{"compound": "Hg2TaNbH2S4", "space_group": "P-6m2", "method": "r2SCAN+rVV10", "modulus of rigidity (G) [GPa]": 24, "E [GPa]": 61}
{"compound": "Ni2BeSi3", "space_group": "P-4m2", "method": "DFT-r2SCAN", "modulus of rigidity (G) [GPa]": 62.3, "E [GPa]": 166}
{"compound": "Zr3B2C2", "space_group": "R-3m", "method": "DFT-PBEsol", "modulus of rigidity (G) [GPa]": 197, "E [GPa]": 463}
{"compound": "CdGaAsSe", "space_group": "P3m1", "method": "DFT-r2SCAN", "modulus of rigidity (G) [GPa]": 28, "E [GPa]": 73}
{"compound": "MgZn2S3", "space_group": "I-4m2", "method": "r2SCAN+rVV10", "modulus of rigidity (G) [GPa]": 29, "E [GPa]": 76}
{"compound": "BeGa2O4", "space_group": "Pnma", "method": "DFT-r2SCAN", "modulus of rigidity (G) [GPa]": 115, "E [GPa]": 293}
{"compound": "Li4NbO4", "space_group": "I4/m", "method": "DFT-r2SCAN", "modulus of rigidity (G) [GPa]": 42, "E [GPa]": 107}
{"compound": "Mg7In4", "space_group": "P-6m2", "method": "DFT-r2SCAN", "modulus of rigidity (G) [GPa]": 24, "E [GPa]": 60}
{"compound": "LiSrBi", "space_group": "Pnma", "method": "DFT-r2SCAN", "modulus of rigidity (G) [GPa]": 25, "E [GPa]": 60}
{"compound": "MgCo2O4", "space_group": "Fd-3m", "method": "r2SCAN+U", "modulus of rigidity (G) [GPa]": 86, "E [GPa]": 228}
{"compound": "Ag2CdGeTe4", "space_group": "I-42m", "method": "DFT-r2SCAN", "modulus of rigidity (G) [GPa]": 14, "E [GPa]": 38}
{"compound": "ZnIn22SnO32", "space_group": "P-42m", "method": "DFT-PBEsol", "modulus of rigidity (G) [GPa]": 36, "E [GPa]": 100}
{"compound": "ZnAlP2N5", "space_group": "Cm", "method": "DFT-r2SCAN", "modulus of rigidity (G) [GPa]": 94, "E [GPa]": 232}
{"compound": "Mn2CoPd", "space_group": "Fm-3m", "method": "DFT-r2SCAN", "modulus of rigidity (G) [GPa]": 74, "E [GPa]": 192}
{"compound": "CrBO3", "space_group": "R-3c", "method": "r2SCAN+U", "modulus of rigidity (G) [GPa]": 125, "E [GPa]": 315}
{"compound": "TiWSi4", "space_group": "P4/mmm", "method": "DFT-PBEsol", "modulus of rigidity (G) [GPa]": 143, "E [GPa]": 342}
{"compound": "FeVO3", "space_group": "R-3", "method": "r2SCAN+U", "modulus of rigidity (G) [GPa]": 91, "E [GPa]": 240}
{"compound": "epsilon-Bi2O3", "space_group": "Pccn", "method": "r2SCAN+rVV10", "modulus of rigidity (G) [GPa]": 29, "E [GPa]": 69, "expt.": "Bi2O3 (β (tetragonal)): Young's modulus 90 GPa (490 nm film on fused quartz, (021) oriented, nanoindentation)"}
{"compound": "LiMgCoB6", "space_group": "Pmma", "method": "DFT-PBEsol", "modulus of rigidity (G) [GPa]": 126, "E [GPa]": 308}
{"compound": "Ga13O2N11", "space_group": "I-4m2", "method": "DFT-PBEsol", "modulus of rigidity (G) [GPa]": 78, "E [GPa]": 203}
{"compound": "Li2NiSnO4", "space_group": "P4122", "method": "r2SCAN+U", "modulus of rigidity (G) [GPa]": 64, "E [GPa]": 162}
{"compound": "NiAs-type MgTe", "space_group": "P63/mmc", "method": "DFT-PBEsol", "modulus of rigidity (G) [GPa]": 23, "E [GPa]": 61}
{"compound": "Li2BaGa2O2N2", "space_group": "P42/m", "method": "DFT (LDA)", "modulus of rigidity (G) [GPa]": 71, "E [GPa]": 176}
{"compound": "GaAl(H2S)BrCl5·H2O", "space_group": "P21", "method": "r2SCAN+rVV10", "modulus of rigidity (G) [GPa]": 4, "E [GPa]": 11}
{"compound": "NaTaO2", "space_group": "P63/mmc", "method": "DFT-r2SCAN", "modulus of rigidity (G) [GPa]": 114, "E [GPa]": 280}
{"compound": "CdGa2SnAs4", "space_group": "I-42m", "method": "r2SCAN+rVV10", "modulus of rigidity (G) [GPa]": 34, "E [GPa]": 87}
{"compound": "Pd4Cu2AgH3", "space_group": "I4mm", "method": "r2SCAN+rVV10", "modulus of rigidity (G) [GPa]": 47, "E [GPa]": 129}
{"compound": "LiCa2MgN2", "space_group": "R3m", "method": "DFT-r2SCAN", "modulus of rigidity (G) [GPa]": 21, "E [GPa]": 55}
{"compound": "W2Tc3Al", "space_group": "P4/mmm", "method": "DFT-r2SCAN", "modulus of rigidity (G) [GPa]": 145, "E [GPa]": 369}
{"compound": "AgPtRhO4", "space_group": "Imma", "method": "DFT-r2SCAN", "modulus of rigidity (G) [GPa]": 39, "E [GPa]": 108}
{"compound": "SrRh2B2", "space_group": "Fddd", "method": "DFT-r2SCAN", "modulus of rigidity (G) [GPa]": 63, "E [GPa]": 166}
{"compound": "Rb2Si4O9", "space_group": "P-1", "method": "DFT-r2SCAN", "modulus of rigidity (G) [GPa]": 18, "E [GPa]": 44, "expt.": "Rb2Si4O9 (amorphous): shear modulus 18.2 GPa"}